rSCAN run on CaZnGa2Si (Imm2) finished: density of states within about 0.2 eV of the Fermi level = 0.193 states/eV per atom
HISS run on CaYB2O6 (R-3) (remark: doubtful: the average over energy may be far from the value at the Fermi level itself, and can even change the other way) finished: density of states within about 0.2 eV of the Fermi level = 0.578 states/eV per atom